DFT results

compound & symmetry & case & functional & remark & result \\
\hline
ordered SrNiRuSi₁.₅Ge₀.₅ & C2 & ε_biax = +1.5% in the (001) plane & PBEsol & - & frequency of the lowest Γ-point optical mode (negative values denote imaginary frequencies) 107.3 cm^-1 \\
ordered Sn₀.₈Ge₀.₂Te & I4 & - & LDA & without LO-TO splitting & highest optical phonon frequency at Γ 128 cm^-1 \\
CuPt₃Ti₄ & Pmmm & - & PBEsol & - & E_form -0.7 eV per atom \\
NiFe₇ & Im3̄m & - & PBEsol+DMFT & - & computed band gap Eg 0.0 eV \\